First-principles data

DD-r2SCANH with spin-orbit coupling predicts that potassium copper sulfide (KCuS) (Pnma) has an excess of the least direct gap over the band gap by DD-r2SCANH of 0.03 eV. DD-r2SCANH with spin-orbit coupling predicts that potassium tantalum chloride (K<sub>2</sub>Ta<sub>3</sub>Cl<sub>9</sub>) (C2/m) has an excess of the least direct gap over the band gap by DD-r2SCANH of 0.05 eV. DD-r2SCANH with spin-orbit coupling gives celestine (strontium sulphate) (Pnma) an excess of the least direct gap over the band gap by DD-r2SCANH of 0.07 eV. DD-r2SCANH with spin-orbit coupling gives CsAgTe (Cmcm) an excess of the least direct gap over the band gap by DD-r2SCANH of 0.36 eV. DD-r2SCANH with spin-orbit coupling predicts that TiGe<sub>2</sub>O<sub>6</sub> (P4<sub>2</sub>/mnm) has an excess of the least direct gap over the band gap by DD-r2SCANH of 0.00 eV. DD-r2SCANH predicts that LiSiBO4 (I-4) has an excess of the least direct gap over the band gap by DD-r2SCANH of 0.51 eV. DD-r2SCANH with spin-orbit coupling gives inverse spinel cadmium indium oxide (Imma) an excess of the least direct gap over the band gap by DD-r2SCANH of 0.00 eV. DD-r2SCANH with spin-orbit coupling gives AgTiO<sub>2</sub>F perovskite an excess of the least direct gap over the band gap by DD-r2SCANH of 0.00 eV. DD-r2SCANH with spin-orbit coupling predicts that Tl2CdHfSe4 (I-42m) has an excess of the least direct gap over the band gap by DD-r2SCANH of 0.19 eV. DD-r2SCANH with spin-orbit coupling gives thallium cadmium fluoride (Tl<sub>3</sub>CdF<sub>5</sub>) (P4/nmm) an excess of the least direct gap over the band gap by DD-r2SCANH of 0.38 eV. DD-r2SCANH with spin-orbit coupling gives cesium protactinium sulfide (CsPaS<sub>3</sub>) (Pm-3m) an excess of the least direct gap over the band gap by DD-r2SCANH of 0.00 eV. DD-r2SCANH with spin-orbit coupling predicts that SrBe<sub>2</sub>(PO<sub>4</sub>)<sub>2</sub> (P-3) has an excess of the least direct gap over the band gap by DD-r2SCANH of 0.29 eV. DD-r2SCANH with spin-orbit coupling gives sodium lithium scandium bromide (NaLi<sub>2</sub>ScBr<sub>6</sub>) (C2) an excess of the least direct gap over the band gap by DD-r2SCANH of 0.16 eV. DD-r2SCANH with spin-orbit coupling predicts that Ba4OCl6 (P63mc) has an excess of the least direct gap over the band gap by DD-r2SCANH of 0.10 eV. DD-r2SCANH with spin-orbit coupling predicts that SrY2Te4 (P2/m) has an excess of the least direct gap over the band gap by DD-r2SCANH of 0.00 eV. DD-r2SCANH with spin-orbit coupling predicts that potassium iridium sulfide (KIrS<sub>2</sub>) (R-3m) has an excess of the least direct gap over the band gap by DD-r2SCANH of 0.15 eV. DD-r2SCANH with spin-orbit coupling gives caesium tetrachloroaluminate (I-4) an excess of the least direct gap over the band gap by DD-r2SCANH of 0.21 eV. DD-r2SCANH with spin-orbit coupling gives barium copper sulfide fluoride (P4/nmm) an excess of the least direct gap over the band gap by DD-r2SCANH of 0.00 eV. DD-r2SCANH with spin-orbit coupling gives barium mercury oxide (BaHgO<sub>2</sub>) (C2/m) an excess of the least direct gap over the band gap by DD-r2SCANH of 0.20 eV. DD-r2SCANH gives Na<sub>2</sub>MgSiO<sub>4</sub> (Pc) an excess of the least direct gap over the band gap by DD-r2SCANH of 0.11 eV. DD-r2SCANH with spin-orbit coupling gives KLaF4 (P4/mmm) an excess of the least direct gap over the band gap by DD-r2SCANH of 0.24 eV. DD-r2SCANH with spin-orbit coupling predicts that CaLu<sub>2</sub>O<sub>2</sub>F<sub>4</sub> (P-3m1) has an excess of the least direct gap over the band gap by DD-r2SCANH of 0.33 eV. DD-r2SCANH with spin-orbit coupling predicts that silver copper gold sulfide (Ag<sub>3</sub>Cu<sub>2</sub>Au<sub>3</sub>S<sub>4</sub>) (R-3m) has an excess of the least direct gap over the band gap by DD-r2SCANH of 0.04 eV. DD-r2SCANH with spin-orbit coupling gives ecandrewsite (zinc metatitanate) an excess of the least direct gap over the band gap by DD-r2SCANH of 0.02 eV.